Calculated properties

Task: estimate the DFT-r2SCAN result for Co$_5$Ni [P-62m].
Answer: calculated density 9.23 g/cm^3, signed distance to the hull of all other phases (positive above) 23 meV atom⁻¹, cohesive energy E$_c$ 4.71 eV atom⁻¹ and total DOS at the Fermi energy 0.84 per eV per atom